Computed values

WMo (Cmme, orthorhombic)
functional: DFT (PBE)
lowest zone-center optical phonon frequency (negative if imaginary): 101.7 cm⁻¹

GeSi2 (P3m1), -2% uniaxial strain along [0001]
functional: PET-OMat-S (machine-learned potential)
lowest zone-center optical phonon frequency (negative if imaginary): 72.05 cm⁻¹

α-NaAlO2 (R-3m), +0.5% uniaxial strain along [1-100]
functional: DFT (PBE)
lowest zone-center optical phonon frequency (negative if imaginary): 188.5 cm⁻¹
mean clamped-ion dielectric constant: 2.976
directionally averaged long-wavelength refractive index: 1.725
experimental value: unstrained NaAlO2 (Pna21): refractive index = 1.566 (at 589 nm)

MgZnSSe (R3m), on the lattice of CdZnSSe
functional: DFT (PBE)
remark: doubtful
lowest zone-center optical phonon frequency (negative if imaginary): 71.47 cm⁻¹

Nb2AsP (Cm)
functional: PET-OMAD-S (machine-learned potential)
lowest zone-center optical phonon frequency (negative if imaginary): 107.7 cm⁻¹

NbCuCo2 (P4/mmm, tetragonal)
functional: SevenNet-0 (machine-learned potential)
remark: doubtful: it relaxed to a cell whose proportions differ from the given one's by over 8%
lowest zone-center optical phonon frequency (negative if imaginary): 88.50 cm⁻¹

PbSnO2 (P4mm, tetragonal)
functional: r²SCAN+rVV10
lowest zone-center optical phonon frequency (negative if imaginary): 102.2 cm⁻¹

rutile GeO2 (P42/mnm), +2% uniaxial strain along [001], other dimensions held
functional: PET-OMat-S+D3(BJ) (machine-learned potential)
lowest zone-center optical phonon frequency (negative if imaginary): 141.0 cm⁻¹

KTO (R-3, rhombohedral)
functional: PET-MAD-S 1.6+D3(BJ) (machine-learned potential)
lowest zone-center optical phonon frequency (negative if imaginary): 85.74 cm⁻¹

stannous oxide (Pmn2_1, orthorhombic), uniaxially strained by -0.5% along [001]
functional: PET-OMat-S+D3(BJ) (machine-learned potential)
lowest zone-center optical phonon frequency (negative if imaginary): 99.32 cm⁻¹

Cd2AsI (R-3m, rhombohedral)
functional: DFT (LDA)
lowest zone-center optical phonon frequency (negative if imaginary): 35.23 cm⁻¹

BaSnTi2O6 (Pmm2, orthorhombic)
functional: DFT (PBEsol)
lowest zone-center optical phonon frequency (negative if imaginary): -94.83 cm⁻¹

MoAl2 (P4/mmm, tetragonal), ε_biax = +0.75% in the (001) plane
functional: PET-OMat-S (machine-learned potential)
lowest zone-center optical phonon frequency (negative if imaginary): 161.3 cm⁻¹

YCd3 (Fm-3m, cubic)
functional: PET-OMat-S (machine-learned potential)
lowest zone-center optical phonon frequency (negative if imaginary): 92.05 cm⁻¹

Hg2ZnS3 (I-4m2, tetragonal)
functional: DFT (PBEsol)
lowest zone-center optical phonon frequency (negative if imaginary): 23.70 cm⁻¹

Al2PAs (R3m, rhombohedral)
functional: WC
lowest zone-center optical phonon frequency (negative if imaginary): 85.85 cm⁻¹

TaSbO5 (I4mm, tetragonal)
functional: DFT (PBEsol)
lowest zone-center optical phonon frequency (negative if imaginary): -149.7 cm⁻¹

CdZnO2 (R3m, rhombohedral), ε_biax = +0.5% in the (11-20) plane
functional: SevenNet-l3i5+D3(BJ) (machine-learned potential)
lowest zone-center optical phonon frequency (negative if imaginary): 60.82 cm⁻¹

InAlO3 (R3c)
functional: DFT (PBE)
lowest zone-center optical phonon frequency (negative if imaginary): 140.5 cm⁻¹
mean clamped-ion dielectric constant: 4.227
directionally averaged long-wavelength refractive index: 2.056
refractive index difference n_e − n_o: -0.066

Mg4SeTe3 (P-4m2, tetragonal), biaxially strained by +1.5% in the (100) plane, cell otherwise fixed
functional: DFT (PBEsol)
lowest zone-center optical phonon frequency (negative if imaginary): 44.13 cm⁻¹

rock-salt CaO (Fm-3m), +3% biaxial strain in the (001) plane
functional: PBEsol+D4
lowest zone-center optical phonon frequency (negative if imaginary): 205.8 cm⁻¹
mean clamped-ion dielectric constant: 3.840
experimental value: unstrained CaO (Fm-3m): electronic permittivity = 3.27

rutile MgF2 (P42/mnm)
functional: SevenNet-0 (machine-learned potential)
lowest zone-center optical phonon frequency (negative if imaginary): 99.53 cm⁻¹

SnGePb6 (Amm2, orthorhombic)
functional: MACE-MPA-0 (machine-learned potential)
remark: doubtful: it relaxed to a cell whose proportions differ from the given one's by over 8%
lowest zone-center optical phonon frequency (negative if imaginary): 23.03 cm⁻¹

CaPbTi2S6 (P4/mmm, tetragonal)
functional: PET-OMat-S (machine-learned potential)
lowest zone-center optical phonon frequency (negative if imaginary): -170.2 cm⁻¹